Computed values

Ba2AgSbO6 in I4/m, (100) surface, 8.4 Å film by HSE03 => calculated band gap 1.22 eV
Ag3 In1 Mg2 in P-3m1, trigonal, (10-10) surface plane, 16.2 Å thick film by HSE06 => calculated band gap 0.00 eV